Calculated properties

monoclinic Ag2Cu2Cd2SnGeSe8 (space group C2, monoclinic)
functional: vdW-DF-cx
calculated bandgap energy: 0.00 eV

orthorhombic magnesium cadmium telluride (MgCdTe2) (space group Pmc21, orthorhombic), (110)-oriented surface, slab thickness = 7.9 Å
functional: HSE06
mean NN distance: 2.737 Å
slab thickness between the outermost nuclei: 5.888 Å
shortest interatomic distance: 2.681 Å

SrMg5P4 (space group P-3m1), (11-20) surface, 8.4 Å film
functional: LDA
remark: doubtful: it includes the strain energy of another functional's geometry
surface energy per unit area: 0.97 J m-2

rhombohedral Cd6HgS6Se (space group R3m, rhombohedral), neutral S vacancy defect (site 1 of 6), 42-atom host supercell
functional: TPSSh
calculated largest spacing between adjacent energy levels near the Fermi level: 1.432 eV
calculated energy gap between occupied and unoccupied states: 1.432 eV

tetragonal cesium nickel chloride (Cs2NiCl5) (space group I4mm, tetragonal), (100)-oriented surface, slab thickness = 7.2 Å
functional: HSE06
magnetic moment: 0.12 Bohr magnetons per atom

monoclinic Mg8Pt4Pd2ZnIn (space group P2/m, monoclinic)
functional: PET-MAD-S 1.6 (machine-learned potential)
average volume per atom: 16.3 Å^3/atom

NiF3 (space group R-3), (11-20) surface, 12.0 Å film
functional: HISS
E_vac − E_CBM: 8.87 eV

tetragonal Mg5AgSn4 intermetallic (space group P4/mmm, tetragonal), (110)-oriented surface, slab thickness = 7.0 Å
functional: HSE06
calculated bandgap energy: 0.00 eV

rhombohedral magnesium gallium hafnium oxide (MgGa2HfO6) (space group R3, rhombohedral)
functional: HSE06
average volume per atom: 10.5 Å^3/atom

SrYAgSe3 (space group C2/m), neutral Se vacancy (next to 2 Sr and 3 Y), 36-atom cell, from the pure elements
functional: r²SCAN
defect formation energy: 3.54 eV

SiTe (space group Cmc21), sheet, 2 layers
functional: HISS+SOC
calculated bandgap energy: 1.35 eV
measured: bulk SiTe (amorphous): optical gap = 1.24 eV (mobility edge to mobility edge transition, pump-probe reflectivity)

triclinic Cu4Hg2SiGeS4Se4 (space group P1, triclinic)
functional: MACE-MPA-0 (machine-learned potential)
aggregate shear-wave velocity V_S: 1.940 km s⁻¹
θ_D from the mean sound velocity: 231.8 K

orthorhombic Hf2NbZr3GeSi2 (space group Amm2, orthorhombic)
functional: GGA-PBEsol
remark: doubtful: the cell and its end members may not have kept one structure
excess enthalpy over a mechanical mixture of P-62m Hf3Zr3GeSi2 and P-62m Nb3Zr3GeSi2: -10.87 meV per atom

MgHg4Se3STe (space group C2221)
functional: GGA-PBEsol
calculated bandgap energy: 0.00 eV

Zr5Pb3O (space group P63/mcm), Cl substituting for O, 1 in 4
functional: BEEF-vdW
remark: doubtful: it includes the strain energy of another functional's geometry
energy of substitution: 2.89 eV

orthorhombic tantalum oxide (Ta2O5) (space group Cmmm, orthorhombic), neutral K at an interstitial site, 28-atom host supercell
functional: GGA-PBEsol
calculated largest spacing between adjacent energy levels near the Fermi level: 2.223 eV
calculated energy gap between occupied and unoccupied states: 0.000 eV
measured: undoped Ta2O5 (phase not stated): band gap = 3.85 eV (crystalline)